Mn3Au11 (space group C2/m) was studied in SevenNet-l3i5 (machine-learned potential) (remark: without LO-TO splitting), where its highest Γ-point phonon frequency equals 148 cm-1.
K2SnF6 (space group Fm-3m) (at the lattice parameters of Tl2SnF6) was studied in HSE06@PBE, where its theoretical VBM–CBM gap equals 7.83 eV.
Within DFT-r2SCAN, Ru2NiAl2 (space group I4mm) is found to have an enthalpy of formation of -0.46 eV per atom.
C16H10ZnN4O2 (space group P-1) was studied in r2SCAN+D3(BJ), where its theoretical smallest direct gap equals 2.651 eV.